DFT results

| Formula | Symmetry | System | Theory | Surface energy [J m⁻²] |
|---|---|---|---|---|
| Rh2LaSi2(116) surface | I4/mmm, #139 | - | r²SCAN | 1.51 |
| Ir3P2(101) surface | P-4m2, #115 | - | r²SCAN | 1.16 |
| CuBaN(001) surface | I4/mmm, #139 | - | r2SCAN+rVV10 | 0.74 |
| Y2IrSn | Fm-3m | (110) surface | r2SCAN+rVV10 | 0.85 |
| Cr2N(11-21) surface | P-31m, #162 | - | r²SCAN | 1.70 |
| LuSi | Pnma | (010) surface | PBE | 1.27 |
| RbZr4N5 | P63mc | (0001) surface | r2SCAN+rVV10 | 0.50 |
| CaYGe3 | Immm | (001) surface | r²SCAN | 0.47 |
| Hf2ReAl | Fm-3m | (110) surface | r2SCAN+rVV10 | 2.24 |
| Pa2Ce(10-11) surface | P6/mmm, #191 | - | PBE | 1.20 |
| InAcGe(101) surface | Imma, #74 | - | r²SCAN | 0.72 |
| Ba2PdAg | Fm-3m | (211) surface | r²SCAN | 0.48 |